Computed values

HSE06 run on alpha-germanium selenide (space group Pnma), interstitial Au atom (remark: this charge state isn't settled) finished: nearest-neighbour Au–Ge distance, charge state +1 = 2.40 Å, nearest-neighbour Au–Ge distance, charge state 0 = 2.41 Å, nearest-neighbour Au–Se distance, charge state -1 = 2.48 Å